hybrid DFT (HSE06) predicts that tetragonal ordered Hg0.5Zn0.5Se (P-4m2, #115) (Pm atomic arrangement with 67% mixed pairs) has a ρ_calc of 6.725 g/cm^3 and an average distance from each atom to its closest neighbor of 2.531 Å.
DFT (r2SCAN) gives orthorhombic Sc3Hf2TaCo6 (Cmmm, #65) a ρ_calc of 9.153 g/cm^3, an average distance from each atom to its closest neighbor of 2.670 Å, a unit-cell parameter a of 4.435 Å, a lattice parameter b of 13.31 Å, a cell length c of 6.308 Å and an average Co-site bond length (12 nearest neighbors) of 2.844 Å.
DFT (r2SCAN) gives monoclinic AuSnBi (C2, #5) a ρ_calc of 10.68 g/cm^3, an average distance from each atom to its closest neighbor of 2.792 Å, a unit-cell parameter a of 6.822 Å, a lattice parameter b of 7.172 Å, a cell length c of 7.411 Å and a β (conventional cell) of 115.9 deg.
DFT (r2SCAN) predicts that hexagonal Ta4AuC2Sb (P-6m2, #187) has a ρ_calc of 14.48 g/cm^3, an average distance from each atom to its closest neighbor of 2.367 Å, a unit-cell parameter a of 3.272 Å, a cell length c of 13.20 Å and an average Sb-site bond length (6 nearest neighbors) of 2.880 Å.
DFT (PBEsol) predicts that tetragonal In2O2Te (I4/mmm, #139) has a ρ_calc of 7.458 g/cm^3, an average distance from each atom to its closest neighbor of 2.410 Å, a unit-cell parameter a of 3.839 Å, a cell length c of 11.76 Å and an average In-site bond length (4 nearest neighbors) of 2.184 Å.
DFT (r2SCAN) gives tetragonal MgGa6Al (P4/mmm, #123) (at 5 GPa) a ρ_calc of 5.984 g/cm^3 and a relative change in volume ΔV/V_0 of -6.627 %.
DFT (PBEsol) gives rhombohedral Er2SbSe (R-3m, #166) a ρ_calc of 8.359 g/cm^3, an average distance from each atom to its closest neighbor of 2.966 Å, a unit-cell parameter a of 4.221 Å, a cell length c of 20.68 Å and an average Er-site bond length (6 nearest neighbors) of 2.985 Å.
DFT (r2SCAN) gives cubic rhenium(VI) oxide a ρ_calc of 7.286 g/cm^3, an average distance from each atom to its closest neighbor of 1.883 Å, a unit-cell parameter a of 3.765 Å and an average Re-site bond length (6 nearest neighbors) of 1.883 Å. Measurements on it find a density of 7.43 g/cm³ and a = 3.734 Å (simple cubic).
DFT (r2SCAN) predicts that trigonal TaTi2O6 (P-31c, #163) has a ρ_calc of 6.360 g/cm^3, an average distance from each atom to its closest neighbor of 1.996 Å, a unit-cell parameter a of 5.060 Å and a cell length c of 8.777 Å.
DFT (r2SCAN) predicts that tetragonal ScMn2Ga4 (I4/mmm, #139) has a ρ_calc of 6.609 g/cm^3, an average distance from each atom to its closest neighbor of 2.607 Å, a unit-cell parameter a of 6.459 Å, a cell length c of 5.225 Å and an average Mn-site bond length (10 nearest neighbors) of 2.660 Å.
DFT (r2SCAN) gives Nb2Co (P-3m1) a ρ_calc of 8.633 g/cm^3, an average distance from each atom to its closest neighbor of 2.677 Å, a unit-cell parameter a of 4.467 Å, a cell length c of 5.449 Å and an average Co-site bond length (8 nearest neighbors) of 2.726 Å.
DFT (r2SCAN) gives orthorhombic RhIn3 (Cmcm, #63) (at 4 GPa) a ρ_calc of 9.309 g/cm^3, an average distance from each atom to its closest neighbor of 2.740 Å and a minimum distance from Rh to any other atom of 2.728 Å.
hybrid DFT (HSE06) gives monoclinic AgSeO2F (P21/m, #11) a ρ_calc of 4.674 g/cm^3, an average distance from each atom to its closest neighbor of 1.847 Å, a unit-cell parameter a of 3.872 Å, a lattice parameter b of 5.704 Å, a cell length c of 7.692 Å and a β (conventional cell) of 95.97 deg.
DFT (r2SCAN) gives orthorhombic W5Sn (Cmmm, #65) a ρ_calc of 17.35 g/cm^3, an average distance from each atom to its closest neighbor of 2.742 Å, a unit-cell parameter a of 4.497 Å, a lattice parameter b of 13.59 Å, a cell length c of 3.251 Å and an average first-shell bond length around the W site of 2.935 Å.
DFT (r2SCAN) gives BaPd2As2 (C2/m) (at 3 GPa) a ρ_calc of 8.085 g/cm^3, an average distance from each atom to its closest neighbor of 2.724 Å and a minimum distance from Pd to any other atom of 2.513 Å.
DFT (r2SCAN) predicts that tetragonal lithium gallium ditelluride (LiGaTe2) (I4/mcm, #140) has a ρ_calc of 5.068 g/cm^3, an average distance from each atom to its closest neighbor of 2.829 Å, a unit-cell parameter a of 8.024 Å, a cell length c of 6.755 Å and an average Li-site bond length (10 nearest neighbors) of 3.393 Å.